Computed values

Within r2SCAN, the Hf<sub>Ca</sub> defect in fluorite CaF<sub>2</sub> is found to have a distance from the Hf atom to its nearest neighbour, F (charge -1) of 2.13 Å, a displacement of the Hf atom from the lattice site (charge -1) of 0.44 Å, a distance from the Hf atom to its nearest neighbour, F (charge -2) of 2.26 Å and a displacement of the Hf atom from the lattice site (charge -2) of 0.43 Å.